Computed values

We ran r²SCAN on Ti4Pt2Zn5 in No. 10 and found that its formation energy is -0.46 eV/atom. We ran r²SCAN on CsPb(BF4)3 in No. 8 and found that its formation energy is -3.07 eV/atom. We ran r2SCAN+U on K4MgPu3O12 in Im-3m and found that its formation energy is -2.54 eV/atom. We ran r²SCAN on Sr2Pt3GaSn4 in No. 115 and found that its formation energy is -0.76 eV/atom. We ran r²SCAN on LaRhAsO in No. 129 and found that its formation energy is -2.17 eV/atom. When Ta4FeCo in No. 97 is calculated with r²SCAN, the formation energy is -0.08 eV/atom. We ran r²SCAN on K2Hf2O5 in Pnna and found that its formation energy is -3.12 eV/atom. We ran r2SCAN+rVV10 on C8H8Br2N2OSTe in P-1 and found that its formation energy is -0.01 eV/atom. We ran r²SCAN on Na2Np2VS6 in No. 12 and found that its formation energy is -1.69 eV/atom. We ran r2SCAN+U on CuNi3O6 in No. 65 and found that its formation energy is -0.77 eV/atom. When GdRh4B4 in No. 137 is calculated with r²SCAN, the formation energy is -0.62 eV/atom. We ran r²SCAN on MgIrTaO6 in No. 102 and found that its formation energy is -2.17 eV/atom. We ran r²SCAN on CHA-type silicon dioxide and found that its formation energy is -3.00 eV/atom. As measured, SiO2 (α) has a formation enthalpy of -910.7 kJ/mol (single crystal, 298.15 K, calorimetry). When MgMn3Cl8 in R-3m is calculated with r2SCAN+U+rVV10, the formation energy is -1.76 eV/atom. We ran r2SCAN+rVV10 on RbFePuSe3 in No. 11 and found that its formation energy is -1.32 eV/atom. When Sc3RuZn2 in No. 123 is calculated with r²SCAN, the formation energy is -0.51 eV/atom. We ran r2SCAN+rVV10 on YS2Br2 in No. 2 and found that its formation energy is -1.49 eV/atom. When MoRuRhPt in No. 47 is calculated with r²SCAN, the formation energy is -0.18 eV/atom. When Mg2Zn3Ge in No. 166 is calculated with r²SCAN, the formation energy is -0.05 eV/atom. We ran r²SCAN on Fe3Al2Si in No. 164 and found that its formation energy is -0.20 eV/atom. We ran r²SCAN on TiRhPdAl in I-4m2 and found that its formation energy is -0.90 eV/atom. When NaMo6Cl13 in No. 2 is calculated with r2SCAN+U+rVV10, the formation energy is -0.97 eV/atom. We ran r²SCAN on Ca2Rh2In in C2/c and found that its formation energy is -0.56 eV/atom. We ran r²SCAN on HfFeRh4Zn2 in No. 123 and found that its formation energy is -0.66 eV/atom.